At the r²SCAN+rVV10 level, Sn incorporated on the Te sublattice (Sn_Te) in rhombohedral antimony(III) telluride [R-3m] (Wyckoff position 6c, coordinated by 3 Sb at an average distance of 3.00 Å) shows a distance from the Sn atom to its nearest neighbour, Sb (charge -2) of 2.96 Å and a displacement of the Sn atom from the lattice site (charge -2) of 0.48 Å.